First-principles data

Formula; Symmetry; Method; Shear modulus μ [GPa]; Young's modulus [GPa]; Poisson's coefficient ν; Density [g/cm^3]; Bulk modulus B [GPa]; Universal anisotropy index (5G_V/GR + KV/KR − 6)
Sn4Cu2La3; C2/m; r2SCAN meta-GGA; 40.6; 101; 0.25; 7.03; 64.6; 0.29